Calculations on In2GaAl3N6 (space group P3m1, no. 156) with DFT (LDA) yield a volume of 9.7 Å3/atom.

With GFN1-xTB (tight binding), we obtain for GeSn4 (space group R-3m) (+1.2% uniaxial strain along [010]) a volume of 31.9 Å3/atom.

Calculations on Pb2NbTiO6 (space group P4/mmm) with DFT (LDA) yield a volume of 12.4 Å3/atom.

Calculations on PtCoSi (space group Pm, no. 6) with MACE-MPA-0 (machine-learned potential) yield a volume of 13.0 Å3/atom.